Computed values

crystal, space group, method, 450 nm reflectance [%], 550 nm reflectance [%], 633 nm reflectance [%], 650 nm reflectance [%]
Sc2AgIn, P4/mmm, r2SCAN meta-GGA, 43, 48, 52, 52
GaPtZn, "Cm, no. 8", r2SCAN meta-GGA, 59, 71, 78, 79
Sc3PtSi3, C2/m, r2SCAN meta-GGA, 46, 45, 46, 46
As2Sc6Se3Si, "C2/m, no. 12", r2SCAN meta-GGA, 34, 36, 37, 37
Ag4S8Sb3, "R-3m, no. 166", r2SCAN meta-GGA, 35, 30, 29, 28
Ca2NiIr3Si4, P-4m2, r2SCAN meta-GGA, 48, 57, 67, 68
AsLa6Sb2Se3, "C2/m, no. 12", r2SCAN+rVV10, 29, 29, 25, 24
Y4CuAg3, P4/mmm, r2SCAN meta-GGA, 36, 38, 51, 54
Ag2InMg, "Fm-3m, no. 225", r2SCAN meta-GGA, 74, 66, 63, 62
CuIn3Pd12, "P4/mmm, no. 123", r2SCAN meta-GGA, 58, 61, 63, 63
FGa2La6N, "Fm-3m, no. 225", r2SCAN+rVV10, 59, 58, 65, 65
Co2HfP2, "I4/mmm, no. 139", r2SCAN meta-GGA, 47, 47, 53, 54
Au6YZr, "Pmm2, no. 25", r2SCAN meta-GGA, 41, 51, 54, 54
BaNi5Ge2, Immm, r2SCAN meta-GGA, 52, 54, 59, 60
BaF12In4, "Im-3m, no. 229", r2SCAN meta-GGA, 0.0, 31, 80, 82
Cu2Pt7Sr3, "R-3m, no. 166", r2SCAN meta-GGA, 54, 61, 62, 63